MoO2* → MoO* + O* on Mo(110) precovered with 10.7 O/nm², 1.12 nm² of surface per periodic cell / optB88-vdW//rev-vdW-DF2 (remark: the same calculation in rev-vdW-DF2 missed its lab check on clean surfaces' barriers; the layer rearranges into a higher form than its reference, and a lower one may exist; the layer has a lower arrangement that the search missed; the barrier may be too high, as the path starts above the reactants' lowest state; the saddle has no imaginary mode on a rigid slab; the barrier may be too low, as DFT didn't follow the whole path) / Ea from the adsorbed reactant: 0.85 eV
the reaction Rh(CH3)(CO)2* → Rh(CO)2* + CH3* on Rh(111) / RPBE//rev-vdW-DF2 / Ea from the adsorbed reactant: 0.44 eV
CH2C(C)C(C)CHO(a) → CH2C(C)C(C)CO(a) + H(a) on the Ru(0001) facet / r2SCAN+rVV10//rev-vdW-DF2 (remark: the same calculation in rev-vdW-DF2 missed its lab check) / Ea from the adsorbed reactant: 0.87 eV
Ir(CH2CHCH2)(CO)(ads) → Ir(CH2CHCH2)(ads) + CO(ads) on Ir(211) / rev-vdW-DF2 (remark: this method missed its lab check) / Ea from the adsorbed reactant: 0.61 eV
CH3CH2CH* → CH3CH2C* + H* on C49 TiSi2(021) (Si-terminated, a < c < b setting) / RPBE//rev-vdW-DF2 / Ea from the adsorbed reactant: 0.80 eV